First-principles data

| Crystal | Symmetry | Case | observed | Method | Result |
|---|---|---|---|---|---|
| alpha-Fe | - | -2.4% strain along the [111] axis, no transverse cell relaxation | unstrained Fe (Im-3m): band gap 0 eV (a metal, no gap) | PBEsol | calculated band-gap energy 0.00 eV |
| O2 Pb1 | I4/m | - | - | HSE06 | calculated E_g (direct) 1.503 eV |
| Ga1 In1 S3 | Cmc21 | - | - | rev-vdW-DF2 | hole effective mass (harmonic mean over directions) 0.767 m0 |
| Ir1 Mg1 Sc2 | P4/mmm | - | - | PET-OMat-S (machine-learned potential) | average volume per atom 20.4 Å3/atom |
| Ga1 Pd5 Zr1 | P4/mmm | - | - | r2SCAN | E_f -0.76 eV per atom |
| Fe2PdNi5 | Pmmm | - | - | SevenNet-0 (machine-learned potential) | lowest zone-centre optic mode frequency (negative when imaginary) 98.61 cm⁻¹ |
| Nb5 Pb1 | Cmmm | ε_biax = -1% in the (010) plane | - | r2SCAN | lattice parameter along the a axis 4.631 Å; cell parameter along the b axis 13.97 Å; unit-cell parameter c 3.463 Å; ρ 9.955 g/cm³; average nearest-neighbor distance 2.848 Å; d_min(Pb–first shell) 2.891 Å |
| Cu2 Fe2 O5 Se2 Sr3 | I4/mmm | - | - | LDA | magnetic moment 0.52 μB per atom |
| B1 Hg1 Mg2 N3 | I4/mmm | - | - | PBEsol | ρ 5.953 g/cm³; average nearest-neighbor distance 1.824 Å; lattice parameter along the a axis 4.526 Å; unit-cell parameter c 16.45 Å; mean distance between the Hg site and its first-shell neighbors 2.168 Å |
| Co2 Fe4 Ni1 Pd1 | P4mm | [110] axis strained uniaxially by -2% | - | PBEsol | average volume per atom 11.5 Å3/atom |
| LiH3N3C3Se3Cl | R3m | at 4 GPa | - | r2SCAN+D3(BJ) | average volume per atom 15.3 Å3/atom |
| chalcopyrite-type CuPN2 | - | [001] axis strained uniaxially by -2.4% | - | PBEsol | E_onset (α = 10 μm⁻¹) 3.087 eV; power reflection coefficient at 589 nm 23.01 %; refractive index n (λ = 589 nm) 2.844; optical constant k at λ = 589 nm 0.024; refractive index n (λ = 193 nm) 2.261; optical constant k at λ = 193 nm 0.862 |